DFT results

With BEEF-vdW, we obtain for Zr₃SSe₃Te₂ [P3m1, #156] a formation energy of -1.2 eV/atom.
With AM05, we obtain for NbTaTi [I4mm, #107] a formation energy of 0.0 eV/atom.